First-principles data

Calculations on C₉H₁₆DyNaO₉ in No. 2 with r²SCAN+rVV10 shifted to the HSE06 gap yield an index of refraction at 589 nm for light polarized 16° from the c-axis of 1.55, a refractive index at 589 nm for light polarized at 41° to a of 1.58 and a n(589 nm) at 47° from the b axis of 1.61.

With r2SCAN meta-GGA, we obtain for Sc3Pd2CuIn3 in P-62m a dip position in the reflection spectrum of 440 nm and a reflectance at the dip of 44 %.

With HSE06 hybrid DFT, we obtain for ZrSbH in No. 187 a calculated electronic band gap of 0.1 eV.

With r²SCAN+rVV10, we obtain for CdSrLi₂Cl₆ in No. 15 a heat of formation of -2.1 eV/atom.

Calculations on Ag₆BaSe₄ in No. 139 with r2SCAN meta-GGA yield a volume-normalized absorption cross section of a small nanosphere in water (400–700 nm) of 9.5 μm²/μm³ and a volume-normalized absorption cross section of a small nanosphere in water (700–1350 nm) of 3.1 μm²/μm³.

Calculations on TcCs₂F₇ in No. 15 with r2SCAN meta-GGA yield a number of electrons in occupied 5p states per Cs atom of 6.0, a centroid of the occupied Cs 5p PDOS (E_VBM = 0) of -6.26 eV, a number of electrons in occupied 4d states per Tc atom of 4.2, a centroid of the occupied Tc 4d PDOS (E_VBM = 0) of -4.33 eV, a number of electrons in occupied 2p states per F atom of 5.6 and a centroid of the occupied F 2p PDOS (E_VBM = 0) of -3.56 eV.

Calculations on HfHgCsTe₃ in No. 2 with r²SCAN+rVV10 yield an absolute value of the nuclear quadrupole coupling constant of hafnium of 858 MHz and a position of the highest-frequency peak in the hafnium NQR spectrum of 183 MHz.

Calculations on C₁₆H₈Cl₂Cu₂N₄O₂ in No. 2 with r²SCAN+rVV10 yield an EFG tensor eigenvalue Vzz for Cu of 6.47 ×10²¹ V/m², an EFG asymmetry (Cu) of 0.85, an absolute value of the nuclear quadrupole coupling constant of copper of 34.4 MHz, a position of the highest-frequency peak in the copper NQR spectrum of 19.2 MHz, an EFG tensor eigenvalue Vzz for O of -16.7 ×10²¹ V/m² and an EFG asymmetry (O) of 0.02.

Calculations on ZnCo in No. 51 with r2SCAN meta-GGA yield a hyperbolic bandwidth of 0.00 eV and an absorptive part ε2 of the interband dielectric function averaged from 800 to 2500 nm of 49.

Calculations on ZnRu₂Nb₂ in No. 63 with r2SCAN meta-GGA yield a plasma frequency of 3.50 eV, an RMS Fermi velocity of 3.27 ×10⁵ m/s, a ρ·λ of 14.8 ×10⁻¹⁶ Ω m², a ħω_p,min of 2.56 eV, a maximum plasma frequency of 4.47 eV and a resistivity–mean free path product along the best axis of 9.00 ×10⁻¹⁶ Ω m².

With r2SCAN meta-GGA, we obtain for InZn₂Rh in No. 139 a plasma frequency of 5.36 eV, an RMS Fermi velocity of 8.00 ×10⁵ m/s, a ρ·λ of 13.9 ×10⁻¹⁶ Ω m², a ħω_p,min of 4.08 eV, a maximum plasma frequency of 5.89 eV and a resistivity–mean free path product along the best axis of 11.6 ×10⁻¹⁶ Ω m².

With r2SCAN meta-GGA, we obtain for TiZrCuO₅ in No. 19 a hole eff. mass (b direction) of 9.4 m₀, a hole effective mass along the c axis of 10 m₀ and a hole effective mass along [100] of 17 m₀.